Calculated properties

amorphous In-Ga oxide (In:Ga = 1:5), Ga atom (neighbours O at 1.87, 1.93, 1.97 and 2.02 Å; H at 1.67 Å; nearest metal Ga at 2.82 Å; 1.67 Å from the defect) at an O vacancy with two H 3.9 and 4.1 Å away (charge 0; as two H on metals; the missing O was bonded to 3 Ga; the metals nearest to the vacant site are Ga at 2.1 Å, Ga at 2.1 Å, Ga at 2.8 Å, Ga at 2.9 Å and Ga at 2.9 Å) by r²SCAN (remark: such values missed their lab check; a learned potential made the glass; includes a lasting rearrangement of the glass) -> gallium-71 quadrupolar coupling C_Q 17.7 MHz, asymmetry parameter η of the electric field gradient tensor 0.52
non-crystalline In–Ga–Zn oxide with [In]:[Ga]:[Zn] = 2:3:1, Ga atom (neighbours O at 1.87, 1.87 and 1.88 Å; H at 1.58 Å; nearest metal Ga at 3.04 Å; 1.58 Å from the defect) at an O vacancy holding one H (charge +1; as H on metal; the missing O was bonded to 2 Ga and 1 Zn; nearest metals Ga at 1.7 Å, Zn at 2.2 Å, Ga at 2.2 Å, Zn at 2.8 Å and Ga at 3.2 Å) by LAK on r²SCAN geometries (remark: such values missed their lab check; a learned potential made the glass; includes a lasting rearrangement of the glass) -> gallium-71 quadrupolar coupling C_Q 18.5 MHz, asymmetry parameter η of the electric field gradient tensor 0.78
non-crystalline In–Ga–Zn oxide with [In]:[Ga]:[Zn] = 1:4:1, Ga atom (bonded to 4 O; to 5 O without the defect; 2.78 Å from the defect) at interstitial H (charge -1; as a hydroxyl; nearest metals Ga at 2.4 Å, Ga at 2.4 Å, Ga at 2.5 Å, In at 2.6 Å and Ga at 2.8 Å) by LAK on r²SCAN geometries (remark: such values missed their lab check; a learned potential made the glass; metals trap two of the electrons, and in HSE06 such forms are almost never as stable as charge +1; includes a lasting rearrangement of the glass) -> gallium-71 quadrupolar coupling C_Q -22.3 MHz
amorphous ternary oxide containing gallium and zinc in a mole ratio of 2 to 1, Ga atom (bonded to 6 O; to 5 O without the defect; 2.37 Å from the defect) at interstitial H (charge -1; as a hydroxyl; nearest metals Zn at 2.3 Å, Ga at 2.4 Å, Zn at 2.9 Å, Ga at 2.9 Å and Ga at 3.1 Å) by r²SCAN (remark: such values missed their lab check; a learned potential made the glass; metals trap two of the electrons; includes a lasting rearrangement of the glass) -> gallium-71 quadrupolar coupling C_Q -6.1 MHz, asymmetry parameter η of the electric field gradient tensor 0.89
amorphous ternary oxide containing gallium and zinc in a mole ratio of 1 to 2, Ga atom (bonded to 4 O; 3.89 Å from the defect) at interstitial H (charge +1; as a hydroxyl; nearest metals Ga at 2.3 Å, Zn at 2.4 Å, Ga at 2.4 Å, Ga at 2.6 Å and Zn at 2.7 Å) by HSE06 on r²SCAN geometries (remark: such values missed their lab check; a learned potential made the glass) -> gallium-71 quadrupolar coupling C_Q 15.7 MHz
Ga2O3 (amorphous), Ga atom (bonded to 4 O; 3.40 Å from the defect) at interstitial H (charge -1; as a hydroxyl; nearest metals Ga at 2.5 Å, Ga at 2.6 Å, Ga at 2.9 Å, Ga at 3.2 Å and Ga at 3.2 Å) by r²SCAN (remark: such values missed their lab check; a learned potential made the glass; it may ionize in a larger cell; metals trap two of the electrons) -> gallium-71 quadrupolar coupling C_Q -17.7 MHz, asymmetry parameter η of the electric field gradient tensor 0.87
amorphous In-Ga-Zn oxide (In:Ga:Zn = 3:2:1), Ga atom (bonded to 4 O; 3.76 Å from the defect) at interstitial H (charge -1; as a hydroxyl; nearest metals Ga at 2.5 Å, In at 2.6 Å, Zn at 2.6 Å, Zn at 3.0 Å and In at 3.1 Å) by LAK on r²SCAN geometries (remark: such values missed their lab check; a learned potential made the glass; it may ionize in a larger cell; metals trap two of the electrons, and in HSE06 such forms are almost never as stable as charge +1; includes a lasting rearrangement of the glass) -> gallium-71 quadrupolar coupling C_Q 16.4 MHz
amorphous ternary oxide containing gallium and zinc in a mole ratio of 5 to 1, Ga atom (bonded to 4 O; 3.80 Å from the defect) at an O vacancy with one H 2.4 Å away (charge -1; as H on metal; the missing O was bonded to 2 Ga and 1 Zn; the metals nearest to the vacant site are Ga at 1.5 Å, Zn at 1.7 Å, Ga at 2.1 Å, Ga at 2.6 Å and Ga at 2.9 Å) by HSE06 on r²SCAN geometries (remark: such values missed their lab check; a learned potential made the glass; metals trap two of the electrons) -> gallium-71 quadrupolar coupling C_Q 8.3 MHz
amorphous ternary oxide containing indium and gallium in a mole ratio of 1 to 1, Ga atom (bonded to 4 O at 1.82 to 1.89 Å), defect-free, quenched sample 7 by LAK on r²SCAN geometries (remark: such values missed their lab check; a learned potential made the glass) -> gallium-71 quadrupolar coupling C_Q 12.8 MHz
amorphous ternary oxide containing indium and gallium in a mole ratio of 1 to 2, Ga atom (bonded to 6 O; to 5 O without the defect; 3.04 Å from the defect) at an O vacancy (charge +2; the missing O was bonded to 1 In and 2 Ga; nearest metals Ga at 1.7 Å, Ga at 2.0 Å, In at 2.5 Å, Ga at 3.0 Å and Ga at 3.0 Å) by r²SCAN (remark: such values missed their lab check; a learned potential made the glass) -> gallium-71 quadrupolar coupling C_Q 21.9 MHz, asymmetry parameter η of the electric field gradient tensor 0.44
non-crystalline In–Ga–Zn oxide with [In]:[Ga]:[Zn] = 1:3:6, Ga atom (bonded to 4 O; 2.44 Å from the defect) at interstitial H (charge -1; as H on metal; nearest metals Zn at 1.7 Å, Ga at 1.9 Å, Zn at 2.1 Å, Ga at 2.4 Å and Zn at 2.9 Å) by r²SCAN (remark: such values missed their lab check; a learned potential made the glass; usually not the lowest form at this charge) -> gallium-71 quadrupolar coupling C_Q 14.7 MHz, asymmetry parameter η of the electric field gradient tensor 0.61
amorphous ternary oxide containing indium and gallium in a mole ratio of 3 to 1, Ga atom (bonded to 4 O at 1.80 to 1.91 Å), defect-free, quenched sample 8 by r²SCAN with semicore states (remark: such values missed their lab check; a learned potential made the glass) -> gallium-71 quadrupolar coupling C_Q -27.6 MHz
amorphous InGaZnO4 generated with a cooling rate of 270 K/ps, Ga atom (bonded to 4 O; 3.14 Å from the defect) at an O vacancy (charge +2; the missing O was bonded to 1 In and 2 Ga; nearest metals Ga at 2.0 Å, In at 2.1 Å, In at 2.8 Å, Ga at 3.0 Å and Ga at 3.1 Å) by HSE06 on r²SCAN geometries (remark: such values missed their lab check; a learned potential made the glass) -> gallium-71 quadrupolar coupling C_Q 23.8 MHz
amorphous In-Ga oxide (In:Ga = 2:1), Ga atom (bonded to 6 O; 2.67 Å from the defect) at interstitial H (charge -1; as a hydroxyl; nearest metals In at 2.5 Å, Ga at 2.7 Å, In at 2.8 Å, In at 2.8 Å and Ga at 2.9 Å) by r²SCAN (remark: such values missed their lab check; a learned potential made the glass; it may ionize in a larger cell; metals trap two of the electrons, and in HSE06 such forms are almost never as stable as charge +1; includes a lasting rearrangement of the glass) -> gallium-71 quadrupolar coupling C_Q 20.6 MHz, asymmetry parameter η of the electric field gradient tensor 0.80